Task: estimate the rev-vdW-DF2 result for a heterobilayer of ZrSSe over ZrSe2, stacked AbC BaC, with atomic planes Se, Zr, S from the bottom up in the upper layer (sites lettered from the bottom, anions in capitals, strained to a common lattice) (remark: not checked against measurements).
Answer: electrostatic potential step (vacuum above minus below) -45.3 mV, interlayer shear mode of rigid layers 14.4 cm-1 and interlayer breathing mode of rigid layers 33.8 cm-1

Q: What does HSE06-D3(BJ) on r2SCAN+rVV10 geometries give for an antiparallel bilayer of CdI2-type ZnBr2 on PtSe2 midway between AbC AcB and AbC BaC stacking (sites lettered from the bottom, anions in capitals, strained to a common lattice) (remark: not checked against measurements)?
A: The electrostatic potential step (vacuum above minus below) is 132.9 mV.

Task: estimate the HSE06-D3(BJ) on r2SCAN+rVV10 geometries result for a HfSSe (Se-Hf-S from the bottom) on HfS2 bilayer with both layers on AbC sites (sites lettered from the bottom, anions in capitals, strained to a common lattice) (remark: not checked against measurements).
Answer: electrostatic potential step (vacuum above minus below) 9.4 mV

Q: What does optB86b-vdW give for bilayer MoSSe with the S–S interface (Se–Mo–S/S–Mo–Se) and AbA BcB stacking (under a vertical pressure of 4 GPa, sites lettered from the bottom, anions in capitals) (remark: not checked against measurements)?
A: The electrostatic potential step (vacuum above minus below) is -124.3 mV, the interlayer shear mode of rigid layers is 30.3 cm-1, the interlayer breathing mode of rigid layers is 52.7 cm-1, the splitting of the top two valence bands at K is 132 meV and the mean electrostatic potential at the upper layer's atoms minus the lower's is -121.2 mV.

Task: estimate the HSE06-D3(BJ) on r2SCAN+rVV10 geometries result for the PtSSe-on-PtS2 bilayer with the PtSSe layer ordered Se-Pt-S upward, in the intermediate stacking midway between AbC AbC and AbC BcA (sites lettered from the bottom, anions in capitals, strained to a common lattice) (remark: not checked against measurements).
Answer: electrostatic potential step (vacuum above minus below) -689.4 mV

Q: What does HSE06-D3(BJ) on r2SCAN+rVV10 geometries give for a bilayer of SnSSe (Se-Sn-S from the bottom) on HfSe2 in AbC AcB stacking (sites lettered from the bottom, anions in capitals, strained to a common lattice) (remark: not checked against measurements)?
A: The electrostatic potential step (vacuum above minus below) is -293.6 mV.